{"formula": "CaAgZn2", "sg": "R-3m, rhombohedral", "xc": "PBEsol", "direction-averaged ρλ [10⁻¹⁶ Ω m²]": 11.15, "basal-plane resistivity scaling figure of merit (ρ0λ) [10⁻¹⁶ Ω m²]": 9.682, "out-of-plane (c-axis) ρλ product [10⁻¹⁶ Ω m²]": 15.99, "Poisson's ratio (Voigt–Reuss–Hill average)": 0.305, "longitudinal sound velocity vl (polycrystalline) [km s⁻¹]": 3.639, "polycrystalline transverse sound velocity [km s⁻¹]": 1.928}
{"formula": "La2Ag2SbP", "sg": "P-6m2", "xc": "PBEsol", "direction-averaged ρλ [10⁻¹⁶ Ω m²]": 15.88, "basal-plane resistivity scaling figure of merit (ρ0λ) [10⁻¹⁶ Ω m²]": 15.35, "out-of-plane (c-axis) ρλ product [10⁻¹⁶ Ω m²]": 17.05, "Poisson's ratio (Voigt–Reuss–Hill average)": 0.296, "longitudinal sound velocity vl (polycrystalline) [km s⁻¹]": 4.175, "polycrystalline transverse sound velocity [km s⁻¹]": 2.246}
{"formula": "LiAlS2 (lithium aluminum disulfide)", "sg": "P-3m1, trigonal", "xc": "PBEsol", "elastic modulus C13 [GPa]": 17.96, "elastic modulus C33 [GPa]": 112.5, "elastic modulus C44 [GPa]": 28.51, "Poisson's ratio (Voigt–Reuss–Hill average)": 0.230, "longitudinal sound velocity vl (polycrystalline) [km s⁻¹]": 6.870, "polycrystalline transverse sound velocity [km s⁻¹]": 4.070}
{"formula": "Al4P2AsSb", "sg": "R3m, rhombohedral", "xc": "PBEsol", "remark": "doubtful", "c-axis lattice thermal conductivity at room temperature [W m⁻¹ K⁻¹]": 13.79}